At the r²SCAN+rVV10 with HSE06 band edges level, the La(111)/Mg-terminated cubic perovskite-type KMgF₃(001) interface shows a Schottky barrier to the conduction band of 2.53 eV. According to r2SCAN meta-GGA, YC2 on GaN(10-10) has a specific interface energy γi of 0.59 J/m^2. According to r²SCAN+rVV10, I-4 Zr3Te(110) on P-3m1 MgO2H2(0001) (remark: this method failed a lab check: work of separation) has an ideal work of separation (W_sep) of 1.63 J/m^2. According to r²SCAN+rVV10, the hexagonal MoS₂(0001)/CsBr(110) interface has an ideal work of separation (W_sep) of 0.26 J/m^2, a smallest cross-interface atomic separation of 3.52 Å and an interface dipole of 0.27 eV. According to r²SCAN+rVV10, the MgO(100)/WC(101̄0) interface (remark: an idealized interface; this method failed its lab check) has a frozen-ion inverse interfacial capacitance of -1.4 m²/F and an interface contribution to EOT (frozen ions) of -0.5 Å. According to r²SCAN with hybrid band edges, amorphous Ga0.9Sc0.1O0.91N0.39 on 4H-SiC (remark: a learned potential made the glass) has a band offset VBM(4H-SiC) − VBM(Ga₀.₉Sc₀.₁O₀.₉₁N₀.₃₉) of 1.534 eV. According to r²SCAN with HSE06 band edges, a TiRh₃/6H-SiC(0001̄) Schottky contact (remark: this method failed its lab check) has a Schottky barrier to the conduction band of 2.34 eV and a Schottky barrier to the valence band of 0.57 eV. According to r²SCAN+rVV10, C2/m CuAl(001) on P213 RhSi(110) has an ideal work of separation (W_sep) of 2.65 J/m^2, a smallest cross-interface atomic separation of 2.26 Å and a Φ(CuAl) − Φ(RhSi) of -0.68 eV.